First-principles data

hybrid DFT (HSE06) gives a nearest-neighbor As(N)–Li(Ga) pair in gallium mononitride (charge +1, spin 1/2, about C1 symmetry, nucleus: Ga with 4 N at 1.93 to 1.97 Å and 1 Li at 2.58 Å, 4.12 Å from the atom with the most spin) (remark: a lower, rearranged state exists) a ⁶⁹Ga quadrupolar coupling constant C_Q of 7.81 MHz, an EFG asymmetry parameter η of 0.65, a spin density integrated over the atom's Voronoi cell of 0.002 electrons, a s-orbital spin population in the atom's PAW sphere of -0.001 electrons, a local p-channel spin population (PAW-sphere projection) of 0.001 electrons and a d contribution to the site's PAW-sphere spin magnetisation of 0.003 electrons.